Simulation summary

With r²SCAN, we obtain for interstitial C near the interface of nitrided SiO2 on 4H-SiC(11-20) (0.1 Å into the amorphous SiO2 from interface 2, bonded to 1 H + 1 N + 1 Si at charge +2, bonded to 1 O + 2 Si at charge -2) (remark: one site in one model; one charge is only metastable; includes a wider rearrangement of the stack; its rebonding leaves an atom further out short of a bond; not converged with the cell's size; the same calculation in HSE06 missed its lab check) a Fermi level above the 4H-SiC VBM at which charge states -1 and -2 have equal formation energy of 2.78 eV.